DFT results

Calculations on LiPb2B5O10 (space group P2_1/m) with r²SCAN yield an elastic constant (C46) of 5.7 GPa.

With r2SCAN+rVV10, we obtain for Cs3FeSe3 (space group Cmce) an electrons per atom (filled shells, Cs 5p) of 6.0, a band centre from the valence band top (filled shells, Cs 5p) of -8.48 eV, an electrons per atom (filled shells, Fe 3d) of 6.3, a band centre from the valence band top (filled shells, Fe 3d) of -3.57 eV, an electrons per atom (filled shells, Se 4p) of 5.1 and a band centre from the valence band top (filled shells, Se 4p) of -1.44 eV.